{"formula": "H/β-Mo2N(001) (single adatom, clean surface)", "xc": "rev-vdW-DF2", "remark": "the same calculation in r2SCAN+rVV10 missed its lab check on barriers", "hopping diffusion barrier in the easiest direction [eV]": 0.318, "hopping diffusion barrier in the second easiest direction [eV]": 0.352}
{"formula": "gas-phase reaction In(iPr-fmd)3 + NH3 → In(NH2)(iPr-fmd)2 + HiPr-fmd", "case": "iPr-fmd: N,N'-diisopropylformamidinato", "xc": "r²SCAN-D4//PBE0-D3(BJ)", "remark": "not checked against measurements", "reaction enthalpy at 298 K [kJ/mol]": 80.8}
{"formula": "Mg-doped, O-deficient tetragonal ZrO2 (P42/nmc) with Mg on 9.38% of cation sites and compensating vacancies on 4.69% of O sites", "case": "cell and ions relaxed to zero stress, single Zr29Mg3O61 SQS cell", "xc": "DFT-r2SCAN", "remark": "not checked against measurements", "shortest edge of the pseudocubic cell [Å]": 5.082, "middle edge of the pseudocubic cell [Å]": 5.086, "longest edge of the pseudocubic cell [Å]": 5.153}
{"formula": "Ti2AlC", "sg": "P63/mmc, #194", "case": "Ru diffusing interstitially", "xc": "RPBE on r²SCAN geometries", "remark": "not checked against measurements", "migration barrier (within the (001) plane) [eV]": 0.55, "upper bound on the migration barrier (in all three dimensions) [eV]": 6.96, "solution energy at the highest saddle (against bulk Ru) [eV]": 1.16}
{"formula": "(101) surface of α-cristobalite SiO2 with 4.9 Q³ silanols/nm²", "case": "band of the antisymmetric deformation of CH3 bonded to N (mixed with the antisymmetric deformation of CH3 bonded to C; scissor of CH2 bonded to C and N; 7 modes per cell) at the reacting site after the step O-H* + Hf(NEtMe)4 → O-Hf(NEtMe)3* + HNEtMe, 1.6 nm² surface cell", "xc": "r²SCAN+rVV10", "remark": "the product may have lower forms", "share of the named motion in the band [%]": 63}
{"formula": "cubic Y2O3", "case": "complex formed by a Si atom occupying an Y lattice site and a missing Y atom, in the lowest-energy configuration along its migration path", "xc": "DFT-PBEsol", "remark": "a rival form or path lies close; not checked against measurements", "lowest principal value of the elastic dipole (positive if it expands the crystal) (charge -2, Fermi level at the valence band top) [eV]": -11.6, "middle principal value of the elastic dipole (positive if it expands the crystal) (charge -2, Fermi level at the valence band top) [eV]": 2.0, "highest principal value of the elastic dipole (positive if it expands the crystal) (charge -2, Fermi level at the valence band top) [eV]": 14.6}
{"formula": "Be-doped rock-salt MgO (2 Be replacing Mg in 16 formula units)", "case": "SG Cm, 1 SQS, stress = 0, pseudocubic a ≤ b ≤ c", "xc": "DFT-PBEsol", "remark": "the same calculation in r2SCAN+rVV10 missed its lab check", "soft-mode frequency along a [cm-1]": 440, "soft-mode frequency along b [cm-1]": 440, "soft-mode frequency along c [cm-1]": 388, "soft-mode share of the ionic permittivity along a": 0.13, "soft-mode share of the ionic permittivity along b": 0.13, "soft-mode share of the ionic permittivity along c": 0.34}
{"formula": "amorphous TiO2 with 4.1 OH/nm²", "case": "tricarbonyl(1,3-cyclohexadiene)ruthenium adsorbed, at a gas pressure of 10 Pa, in a 1.46 nm² simulation cell", "xc": "transition-state theory on r²SCAN+rVV10", "remark": "not checked against measurements; one patch of a glass that a learned potential made", "log10 of the equilibrium fractional coverage by the intact molecule, ignoring reactions (250 °C)": -6.1}
{"formula": "Ga-Zn-O in the amorphous phase (Ga:Zn at. ratio 5:1)", "case": "O atom (neighbours Ga at 1.82 Å (which has 4 O), Ga at 1.84 Å (5 O), Ga at 1.90 Å (4 O); 2.58 Å from the defect) at interstitial H (charge -1; as H on metal; nearest metals Ga at 1.6 Å, Ga at 2.5 Å, Ga at 2.8 Å, Ga at 3.0 Å and Ga at 3.3 Å)", "xc": "HSE06 on r²SCAN geometries", "remark": "such values missed their lab check; a learned potential made the glass; usually not the lowest form at this charge", "quadrupole coupling C_Q of ¹⁷O [MHz]": 5.73, "field-gradient asymmetry η": 0.34}
{"formula": "bare TiN(100)", "case": "bis(ethylcyclopentadienyl)ruthenium adsorbed on a full inhibitor layer of dichlorodimethylsilane (bound by SiMe2Cl2 → SiC2H6Cl* + Cl*; 1.7 per nm²), 1.78 nm² cell, gas at 10 Pa", "xc": "transition-state theory on optB88-vdW//r²SCAN+rVV10", "remark": "not checked against measurements; with estimated vibrations", "log10 of the equilibrium fractional coverage by the intact molecule, ignoring reactions (250 °C)": -4.0}
{"formula": "otherwise clean Si(001)-(2×1) surface", "case": "band of the bend of SiH bonded to Ge and two Si (the lower in wavenumber of 2 such; one mode per cell) at the reacting site before the step H* + Cl* → HCl(g) (at the two atoms of one dimer (Si-H and Ge-Cl)), 2.4 nm² surface cell", "xc": "r²SCAN+rVV10", "harmonic wavenumber [cm-1]": 587, "harmonic wavenumber with D in place of H [cm-1]": 439}
{"formula": "In-Zn-O in the amorphous phase (In:Zn at. ratio 1:3)", "case": "Zn atom (bonded to 4 O at 1.96 to 2.04 Å), quenched structure 3, no defects", "xc": "r²SCAN with semicore states", "remark": "such values missed their lab check; a learned potential made the glass", "quadrupole coupling C_Q of ⁶⁷Zn [MHz]": 16.8}
{"formula": "InGaZnO4", "sg": "P2/m, #10", "case": "Se atom occupying an O lattice site, cations ordered, O site, first shell of 1 Ga + 3 In with mean distance 2.15 Å, m_tot = 1 μB at q = +1 and 0 μB at q = 0, metastable (not lowest-energy) state at q = +1", "xc": "DFT-r2SCAN", "remark": "one charge is never the lowest (negative U); such energies were too low in their lab check", "vertical emission energy if radiative (electron capture at charge +1) [eV]": 1.03, "vertical photoionization energy (hole release from charge +1) [eV]": 0.76}
{"formula": "N vacancy near the interface of Al0.25Ga0.75N strained in-plane to the GaN(0001) lattice", "case": "3.5 Å into the Al0.25Ga0.75N from interface 1, the Ga-face (0001) of GaN against Al0.25Ga0.75N, site bonded to 1 Al + 3 Ga", "xc": "DFT-r2SCAN", "remark": "one site in one model; the same calculation in HSE06 missed its lab check", "transition level above valence band of GaN (+3/+1) [eV]": 0.06}
{"formula": "reaction 1/2 [CoCl2]2(g) + 6 SiH2I2(g) → CoSi2(s) + 3 SiI4(g) + SiCl2(g) + 6 H2(g)", "xc": "r²SCAN+rVV10//rev-vdW-DF2", "remark": "this method missed its lab check, putting depositions too far uphill", "electronic reaction energy [eV]": -1.58, "reaction free energy with each gas at 1 bar (200 °C) [eV]": -2.96, "reaction free energy with each gas at 1 bar (300 °C) [eV]": -3.20, "reaction free energy with each gas at 1 bar (400 °C) [eV]": -3.46}
{"formula": "first transition state in the aqueous cleavage of the B-F bond of [B(OH)F2-F]⁻ by OH⁻", "case": "3 further explicit waters, etchant at 1 mol/L, dissociative path; at this point: B-F breaks", "xc": "ωB97M-V/SMD//B3LYP-D4", "remark": "continuum solvation is poor at so high a charge", "B-F Wiberg bond order (bond to the leaving group)": 0.18, "intrinsic atomic orbital charge on the central B [e]": 0.99, "intrinsic atomic orbital charge on the leaving F [e]": -0.67}
{"formula": "amorphous mixed oxide of indium, gallium and zinc in the atomic proportions 1:3:6", "case": "O atom (bonded to 1 In, 1 Ga and 1 Zn; 2.84 Å from the defect) at an O vacancy holding two H (charge +2; as one H on metal and a hydroxyl; the missing O was bonded to 1 Ga and 3 Zn; nearest metals Ga at 1.8 Å, Zn at 2.1 Å, Zn at 2.3 Å, Zn at 2.8 Å and Zn at 3.3 Å)", "xc": "DFT-r2SCAN", "remark": "not checked against measurements; a learned potential made the glass; the structure isn't a minimum in HSE06; without the cell's charged background, about 0.2 eV higher per unit of positive charge; with the core hole its sign may differ", "initial-state O 1s binding-energy shift (relative to its element's mean in the defect-free film) [eV]": 0.22, "initial-state O 1s binding-energy shift (relative to the same atom without the defect) [eV]": 0.00}
{"formula": "initially clean NiSi(010) (Pnma setting, b the shortest axis) after adsorption of 7.1 Cl/nm²", "case": "removal of one surface atom as NiCl2(g), 1.13 nm² supercell", "xc": "r²SCAN+rVV10", "remark": "not checked against measurements; a rebuilt layer, which a real surface needn't reach; an upper bound; the starting surface has a lower form", "removal energy (at the easiest site found, with any ligands taken from the surface) [eV]": 4.42}
{"formula": "gaseous La(iPr-fmd)3", "case": "iPr-fmd: N,N'-diisopropylformamidinato", "xc": "PBE0-D3(BJ)", "dipole moment [D]": 0.01, "HOMO energy [eV]": -5.71, "theoretical HOMO-LUMO gap [eV]": 5.50, "zero-point energy [kJ/mol]": 1694.4, "standard entropy at 298 K [J/(mol K)]": 937, "harmonic wavenumber of the strongest infrared band [cm-1]": 1632}
{"formula": "a Si dangling bond (backed by three O) near the interface of SiO2 on the polar faces of 4H-SiC", "case": "4.6 Å into the amorphous SiO2 from interface 1, the Si face, (0001), of 4H-SiC against SiO2, total charge 0, reaction: Si• + H2 → Si-H + H", "xc": "DFT-r2SCAN", "remark": "one path at one site in one model; the same calculation in HSE06 missed its lab check", "energy of the initial state relative to the neutral dangling bond alone and H2 in the gas [eV]": -0.01, "energy of the transition state relative to the neutral dangling bond alone and H2 in the gas [eV]": 0.44, "energy of the final state relative to the neutral dangling bond alone and H2 in the gas [eV]": 0.35, "reaction energy from separated reactants to separated products [eV]": 0.41}
{"formula": "gas-phase dissociative ionization e⁻ + Ti(NH2)(NMe2) → Ti(NH2) + NMe2⁺ + 2 e⁻", "xc": "CCSD(T)//ωB97X-D3(BJ)", "remark": "not checked against measurements; a structure keeps a stray imaginary mode; a ground state's spin is unsure; the ion is taken intact, though it has a lower isomer", "thermochemical threshold energy at 0 K [eV]": 12.75}
{"formula": "a 4-atom Ni cluster on Rh(111)", "case": "unreacted with the surface", "xc": "RPBE", "remark": "the same calculation in r2SCAN+rVV10 missed its lab check", "energy of the heaped or upright form less the flat-lying form [eV]": 0.65}
{"formula": "wurtzite AlN alloyed with In and Gd at 4.17% and 4.17% of the cation sites, respectively", "case": "cell and ions relaxed to zero stress, one Al44In2Gd2N48 SQS cell, single ferroelectric domain", "xc": "DFT-PBEsol", "remark": "the same calculation in r2SCAN+rVV10 missed its lab check", "piezoelectric constant d33 [pm/V]": 6.8, "piezoelectric constant d31 [pm/V]": -2.9, "piezoelectric constant d15 [pm/V]": -3.7, "piezoelectric constant d33,f of a clamped film (along c) [pm/V]": 4.87}
{"formula": "reaction GeFI(g) + e⁻ → GeF⁺(g) + I(g) + 2e⁻", "xc": "r²SCAN-D4//ωB97X-D3(BJ)", "remark": "not checked against measurements", "thermochemical threshold energy at 0 K [eV]": 10.60}
{"formula": "gas-phase dissociative electron attachment e⁻ + GeCl2(NEt2) → GeCl2⁻ + NEt2", "xc": "PBE0-D3(BJ)//ωB97X-D3(BJ)", "remark": "not checked against measurements", "thermochemical threshold energy at 0 K [eV]": -0.25}
{"formula": "reaction Ir(cod)(Cp)* + O* → Ir(Cp)* + cyclo[CH(O)CH2CH2CHCHCH2CH2CH]* on Ir(211)", "case": "cod: 1,5-cyclooctadiene", "xc": "harmonic transition-state theory on r²SCAN+rVV10//rev-vdW-DF2", "remark": "the same calculation in rev-vdW-DF2 missed its lab check on barriers; a much lower path may exist; only an estimate, as no saddle converged", "log10 of the forward rate constant in s⁻¹ (200 °C, per site at unit coverages)": -46.8, "log10 of the forward rate constant in s⁻¹ (300 °C, per site at unit coverages)": -36.4, "log10 of the forward rate constant in s⁻¹ (400 °C, per site at unit coverages)": -29.1, "log10 of the backward rate constant in s⁻¹ (300 °C, per site at unit coverages)": -60.5}
{"formula": "Ge", "sg": "Fd-3m, #227", "case": "pure shear stress on the (111) plane in the [11-2] direction", "xc": "DFT-r2SCAN", "strain normal to the plane (at 21% shear strain) [%]": 0.4, "strain normal to the plane (at 24.5% shear strain) [%]": 0.4, "strain normal to the plane (at 28% shear strain) [%]": 0.3, "strain normal to the plane (at 31.5% shear strain) [%]": 0.1, "strain normal to the plane (at 35% shear strain) [%]": -0.2, "strain normal to the plane (at 38.5% shear strain) [%]": -0.5}
{"formula": "gold adatom on a single layer of GaSe in vacuum, with no substrate", "xc": "DFT-HSE06", "remark": "such sites, shapes and spins missed their lab check", "height of the Au atom above the sheet's outer atomic plane (charge 0) [Å]": 2.24, "Bader charge of the Au atom (charge 0) [e]": -0.13, "net spin moment (charge -1) [μB]": 0.0, "distance from the Au atom to its nearest neighbour, Se (charge -1) [Å]": 2.95, "height of the Au atom above the sheet's outer atomic plane (charge -1) [Å]": 2.08, "Bader charge of the Au atom (charge -1) [e]": -0.43}
{"formula": "Al5Mo", "sg": "R-3c, #167", "case": "0.2 at.% Mo-rich", "xc": "r²SCAN + dilute-defect thermodynamics", "remark": "this method missed its lab check on diffusion in compounds; a lower path may exist", "effective activation energy at 300 °C of diffusion by the Al interstitial, formation plus migration (along c) [eV]": 5.56, "effective activation energy at 300 °C of diffusion by the Mo interstitial, formation plus migration (along c) [eV]": 5.75}
{"formula": "one F atom on free-standing monolayer 1H-MoS2 with O in place of one S of the upper face", "xc": "rev-vdW-DF2 on r²SCAN+rVV10 geometries", "remark": "r2SCAN+rVV10 missed the one such barrier measured; the atom probably desorbs more easily than it passes; partly strain, at r2SCAN+rVV10's lattice constant", "barrier to pass through the sheet from where it lands (from above) [eV]": 3.03, "barrier to pass through the sheet from where it lands (from below) [eV]": 3.03}
{"formula": "gas-phase reaction BBr3(NHMe2) → BBr3 + HNMe2", "xc": "PBE0-D3(BJ)", "B-N distance to the leaving ligand in the reactant [Å]": 1.615, "total Wiberg-Mayer bond order to the leaving ligand": 0.74, "relaxed force constant of the bond that breaks [N/m]": 219, "Bader charge on the leaving ligand in the reactant [e]": 0.07, "electronic dissociation energy to unrelaxed fragments [kJ/mol]": 275}
{"formula": "a free-standing (100) film of 6 cation layers cut from antipolar orthorhombic (Pbca) HfO2", "case": "indexed on a 10.0 × 5.2 × 5.0 Å cell, with 2 × (O replaced by 2 F) on each face per 26 Å² cell", "xc": "r²SCAN+rVV10", "remark": "not checked against measurements", "effective coordination number in cation layer 1 (counted from the surface, mean of both faces)": 6.7, "effective coordination number in cation layer 2 (counted from the surface, mean of both faces)": 6.6, "effective coordination number in cation layer 3 (counted from the surface, mean of both faces)": 6.8}